Calculated properties

compound & space group & theory & result \\
\hline
CaLaFe$_{2}$Ge$_{4}$ & P1 & DFT-r2SCAN & ρλ figure of merit along the worst transport axis 67.8 ×10⁻¹⁶ Ω m² \\
CaLa$_{2}$YTe$_{4}$ & P2/m & r2SCAN+rVV10 & ρλ figure of merit along the worst transport axis 21.9 ×10⁻¹⁶ Ω m² \\
Sc$_{3}$P$_{2}$ & Pnma & DFT-r2SCAN & ρλ figure of merit along the worst transport axis 63.1 ×10⁻¹⁶ Ω m² \\
Ca3RhGa3Ge2 & P-62m & DFT-r2SCAN & ρλ figure of merit along the worst transport axis 18.3 ×10⁻¹⁶ Ω m² \\
LaRh2GeBi & P4/nmm & DFT-r2SCAN & ρλ figure of merit along the worst transport axis 90.1 ×10⁻¹⁶ Ω m² \\
CuPdSe & C2/m & DFT-r2SCAN & ρλ figure of merit along the worst transport axis 21.7 ×10⁻¹⁶ Ω m² \\
Sc$_{8}$AsP$_{3}$Te$_{4}$ & R$\bar{3}$m & DFT-r2SCAN & ρλ figure of merit along the worst transport axis 53.9 ×10⁻¹⁶ Ω m² \\
Dy$_{2}$CoSi$_{2}$ & C2/m & DFT-r2SCAN & ρλ figure of merit along the worst transport axis 102 ×10⁻¹⁶ Ω m² \\
Li$_{2}$La$_{2}$Ge$_{3}$ & Cmcm & DFT-r2SCAN & ρλ figure of merit along the worst transport axis 173 ×10⁻¹⁶ Ω m² \\
SrPt$_{2}$Ga$_{2}$ & I4/mmm & DFT-r2SCAN & ρλ figure of merit along the worst transport axis 22.6 ×10⁻¹⁶ Ω m² \\
Hf4C2SeS & P-6m2 & DFT-r2SCAN & ρλ figure of merit along the worst transport axis 54.4 ×10⁻¹⁶ Ω m² \\
BaPd$_{3}$Bi & Imma & r2SCAN+rVV10 & ρλ figure of merit along the worst transport axis 26.9 ×10⁻¹⁶ Ω m² \\
Y$_{3}$AgGa$_{3}$ & C2/m & DFT-r2SCAN & ρλ figure of merit along the worst transport axis 46.7 ×10⁻¹⁶ Ω m² \\
Cu2BS3 & Cc & DFT-r2SCAN & ρλ figure of merit along the worst transport axis 37.5 ×10⁻¹⁶ Ω m² \\
CaPt$_{2}$In$_{2}$ & P2$_{1}$/m & DFT-r2SCAN & ρλ figure of merit along the worst transport axis 39.4 ×10⁻¹⁶ Ω m² \\
Sc$_{3}$Ni$_{4}$Ge$_{4}$ & Immm & DFT-r2SCAN & ρλ figure of merit along the worst transport axis 34.7 ×10⁻¹⁶ Ω m² \\
Mg$_{4}$Ag$_{4}$Ga$_{3}$ & C2/m & DFT-r2SCAN & ρλ figure of merit along the worst transport axis 23.9 ×10⁻¹⁶ Ω m² \\
FeCo4 & R-3m & DFT-r2SCAN & ρλ figure of merit along the worst transport axis 7.64 ×10⁻¹⁶ Ω m²; transport spin polarization P$_{t}$ 68 % \\
Ca$_{2}$Y$_{3}$Mg$_{2}$ & Cmmm & DFT-r2SCAN & ρλ figure of merit along the worst transport axis 48.6 ×10⁻¹⁶ Ω m²; transport spin polarization P$_{t}$ -1 % \\
Ca2MnIr4P3 & P-4m2 & DFT-r2SCAN & ρλ figure of merit along the worst transport axis 45.9 ×10⁻¹⁶ Ω m² \\
La$_{4}$RhPtAu$_{2}$ & P2/m & DFT-r2SCAN & ρλ figure of merit along the worst transport axis 23.0 ×10⁻¹⁶ Ω m² \\
OsGe$_{2}$ (osmium digermanide) & C2/m & DFT-r2SCAN & ρλ figure of merit along the worst transport axis 424 ×10⁻¹⁶ Ω m² \\
Sr$_{3}$Ag$_{8}$In$_{3}$ & C2/m & DFT-r2SCAN & ρλ figure of merit along the worst transport axis 25.4 ×10⁻¹⁶ Ω m² \\
ScNi4Si & Cmmm & DFT-r2SCAN & ρλ figure of merit along the worst transport axis 12.9 ×10⁻¹⁶ Ω m² \\
Sc$_{2}$Hf$_{2}$Zr$_{3}$ & C2/m & DFT-r2SCAN & ρλ figure of merit along the worst transport axis 27.3 ×10⁻¹⁶ Ω m² \\
BaAu$_{2}$GaGe & P4/nmm & DFT-r2SCAN & ρλ figure of merit along the worst transport axis 25.8 ×10⁻¹⁶ Ω m² \\
Eu5O4(SeO3)2I3 & C2/m & DFT-r2SCAN & ρλ figure of merit along the worst transport axis 608 ×10⁻¹⁶ Ω m²; transport spin polarization P$_{t}$ 100 % \\
Ag$_{2}$AuZn$_{7}$ & Cm & DFT-r2SCAN & ρλ figure of merit along the worst transport axis 12.1 ×10⁻¹⁶ Ω m² \\
Ta$_{3}$BC$_{2}$ & I4/mmm & DFT-r2SCAN & ρλ figure of merit along the worst transport axis 9.26 ×10⁻¹⁶ Ω m² \\
TiPd$_{9}$In$_{2}$ & P4/mmm & DFT-r2SCAN & ρλ figure of merit along the worst transport axis 25.8 ×10⁻¹⁶ Ω m² \\
Bi$_{3}$SbTe$_{2}$ & C2/c & r2SCAN+rVV10 & ρλ figure of merit along the worst transport axis 14.3 ×10⁻¹⁶ Ω m² \\
Nb$_{2}$PtS$_{5}$ & C2/m & DFT-r2SCAN & ρλ figure of merit along the worst transport axis 488 ×10⁻¹⁶ Ω m² \\